Calculated properties

crystal; symmetry; case; theory; remark; result
Sr₂MgTeO₆; #12; V_O defect, Wyckoff position 8j (0.02, 0.26, 0.28), chemical potential limit giving the lowest defect formation energy; r2SCAN with HSE06 band edges; further charges may be stable; "formation energy at the VBM for charge state +2 -2.84 eV; formation energy at the VBM for charge state +1 -0.81 eV; formation energy at the VBM for charge state 0 1.46 eV"
Ba7Al10; R-3m; (01-12) surface, ending in Ba over Ba and Al and, on the other side, ending in Ba over Al; r2SCAN meta-GGA; -; "mean surface excess energy per unit area 0.61 J/m^2; average tensile surface stress (τ_11 + τ_22)/2 0.6 N/m"
Ti₅NbPt₂(100) surface; #115; TiNbPt termination above Ti and, on the other side, Ti termination above Ti₂Pt; r2SCAN meta-GGA; -; "mean surface excess energy per unit area 2.31 J/m^2; average tensile surface stress (τ_11 + τ_22)/2 2.2 N/m"
ordered Mg₀.₅Cd₀.₅SnAs₂(001) surface; #82; half a plane of As termination above CdSn, from the bulk band edges; HSE06 hybrid DFT; -; IP 5.37 eV